indium(III) formate [P63], Mg(In) by hybrid DFT (HSE06) (remark: further charges may be stable) → transition level above valence band (0/-1) 0.92 eV, transition level below conduction band (0/-1) 5.88 eV
Ge1 Te6 Ti1 [C2/m], Br(Te), site 4i at 0.35 0 0.98 by DD-RSH-CAM → transition level above valence band (+1/0) 0.52 eV, transition level below conduction band (+1/0) 0.00 eV